DFT results

compound, space group, case, theory, result, expt.
Rh2IrW, "Cmcm, orthorhombic", -, BEEF-vdW, DOS within ~0.4 eV of EF 0.736 states/eV per atom; ΔE_mix vs. P63/mmc WIr3 and P63/mmc WRh3 -5.593 meV per atom, -
GeSi11C2, R3m, -2.4% uniaxial strain along [0001], HSE06, "DOS within ~0.4 eV of EF 0.033 states/eV per atom; total energy per atom referenced to zero strain 7.832 meV per atom; σ (uniaxial, tension positive) -6.013 GPa", -
theta-manganese mononitride, -, "(001) biaxial strain, ε∥ = +2.4%, ε⊥ = 0", optPBE-vdW, DOS within ~0.4 eV of EF 0.448 states/eV per atom; highest spin magnetic moment among all atomic sites 3.218 μ_B; total energy per atom referenced to zero strain 15.03 meV per atom; average in-plane stress (tensile positive) 10.26 GPa, "unstrained MnN (θ, tetragonally distorted rocksalt, I4/mmm): ordered moment = 3.3 μB (for Mn, 298 K, neutron powder diffraction)"
Ga6N3PAs2, "P31m, trigonal", -, SG4, DOS within ~0.4 eV of EF 0.119 states/eV per atom, -
AlGaInSbP4, "Pm, monoclinic", -, optPBE-vdW, DOS within ~0.4 eV of EF 0.161 states/eV per atom, -
InAgZr2, "Cmmm, orthorhombic", -, r²SCAN, DOS within ~0.4 eV of EF 0.756 states/eV per atom; Γ-point frequency of the computational cell's topmost phonon branch 183.8 cm-1, -
W2VNb3, "P3m1, trigonal", -, LDA, DOS within ~0.4 eV of EF 1.042 states/eV per atom, -
Al6GaN3As4, R3m, -, r2SCAN+SOC, DOS within ~0.4 eV of EF 0.054 states/eV per atom, -
B2 HfRu, "Pm-3m, cubic", -, MS0, DOS within ~0.4 eV of EF 0.218 states/eV per atom, -
TaPSe, "Immm, orthorhombic", -, SG4, DOS within ~0.4 eV of EF 0.432 states/eV per atom, -
Pb6GeSn5, "P3m1, trigonal", -, r2SCAN+rVV10, DOS within ~0.4 eV of EF 0.229 states/eV per atom, -
Lu6P3TeSe2, C2/m, -, LDA (VWN), DOS within ~0.4 eV of EF 0.320 states/eV per atom, -